NaAgIn2Te4 (I-42m); DFT-r2SCAN; lattice constant a: 6.429 Å; lattice constant c: 13.93 Å
CoV (Pm$\bar{3}$m, #221); DFT-r2SCAN; volume: 12.1 Å³ per atom
CrISe (Pmmn, #59), 2D slab, 1 layer thick; r2SCAN+rVV10; cleavage energy: 0.24 J/m²
CeMn₄Cu₃O₁₂ (Im3̄), Cu-site Li (Li(Cu)), on 1 of 6 sublattice sites; DFT-r2SCAN (remark: doubtful: it includes the strain energy of another functional's geometry); substitution energy: -2.62 eV